Computed values

Calculations on Cr substituting for Sb in stibnite (antimony sulfide) (on the 4c site with 5 S neighbours at a mean 2.70 Å) with hybrid DFT (HSE06) yield a d$_{NN}$(Cr–S) at q = -3 of 2.48 Å and a displacement of Cr from the lattice site in charge state -3 of 0.24 Å.
With hybrid DFT (HSE06), we obtain for Cr substituting for Zn in ordered ZnSe$_{0.25}$S$_{0.75}$ (space group P$\bar{4}$3m) (an ordered alloy) a d$_{NN}$(Cr–S) at q = +1 of 2.30 Å, a displacement of Cr from the lattice site in charge state +1 of 0.14 Å, a d$_{NN}$(Cr–S) at q = 0 of 2.37 Å, a displacement of Cr from the lattice site in charge state 0 of 0.11 Å, a d$_{NN}$(Cr–S) at q = -1 of 2.42 Å and a displacement of Cr from the lattice site in charge state -1 of 0.22 Å.